DFT results

hybrid DFT (HSE06) run on alpha-Al2O3 [R-3c], vanadium (V, which isn't a vacancy) on Al's site, charge +1, spin 1/2, about C1 symmetry, nucleus: Al with 6 O at 1.83 to 2.00 Å, 2.83 Å from the atom with the most spin (remark: the isotropic part lacks core polarization) finished: principal ²⁷Al hyperfine coupling of smallest magnitude = 12.0 MHz, intermediate-magnitude principal value of the ²⁷Al hyperfine tensor = 12.2 MHz, largest-magnitude principal component of A(²⁷Al) = 15.6 MHz
hybrid DFT (HSE06) run on wurtzite AlN [P63mc], Cr on Al's site, charge -1, spin 2, about C3v symmetry, nucleus: Al with 4 N at 1.85 to 1.91 Å, 3.08 Å from the atom with the most spin, mean of 3 alike (remark: the isotropic part lacks core polarization) finished: principal ²⁷Al hyperfine coupling of smallest magnitude = 1.52 MHz, intermediate-magnitude principal value of the ²⁷Al hyperfine tensor = 1.59 MHz, largest-magnitude principal component of A(²⁷Al) = 3.57 MHz